DFT results

Formula & Space group & Case & Method & Remark & Smallest-magnitude principal value of the ¹⁷O hyperfine tensor [MHz] & Intermediate-magnitude principal value of the ¹⁷O hyperfine tensor [MHz] & Largest-magnitude principal value of the ¹⁷O hyperfine tensor [MHz] & Core contribution to the ¹⁷O Fermi contact term [MHz] \\
\hline
monoclinic hafnium dioxide & P2_1/c & Fe at the Hf position, charge 0, spin 2, about C1 symmetry, nucleus: O with 1 Fe at 2.06 Å and 3 Hf at 2.17 to 2.42 Å, 2.06 Å from the atom with the most spin & DFT-HSE06 & the ground state is unsure & -2.02 & -5.75 & -7.18 & -0.14 \\